Simulation summary

amorphous CaMgSi2O6, one H2O molecule, at one cell's bottleneck, in a ring of 3 Ca, 1 Mg, 2 Si and 6 O atoms, centred 1.14 Å from the nearest atom of the undisturbed glass, closest contact H to O 1.37 Å by rev-vdW-DF2 on r2SCAN+rVV10 geometries (remark: not checked against measurements; a learned potential made the glass; bonds of the glass change; for the intact gas, which may also react with the glass; a lower path may be missing) -> activation energy for permeation, from the gas phase to the top of the easiest path through the glass 1.50 eV, migration energy E$_m$ (deepest site to the peak of the lowest-barrier path across the glass) 2.35 eV